Calculated properties

Q: What does r2SCAN+rVV10 give for Bi25Li2Mg24Na26Rh (#75)?
A: The theoretical density is 4.97 g/cm^3, the E_hull (compound itself excluded from the hull) is 38 meV atom⁻¹, the cohesive energy per atom is 2.35 eV atom⁻¹ and the electronic density of states at the Fermi level N(EF) is 0.23 per eV per atom.